First-principles data

ScGa2BP4 [Pm], at 4 GPa
functional: GLLB-SC
effective mass of electrons: 0.56 m0

In3Al5N8 [P3m1]
functional: AM05
calculated direct gap Eg,dir: 0.492 eV

Au2ClI5Rb2 [#8]
functional: HSE06@PBE
calculated bandgap: 1.05 eV

Mo2SeTe3 [P3m1], +1.5% uniaxial strain along [11-20]
functional: PBE0
calculated bandgap: 1.59 eV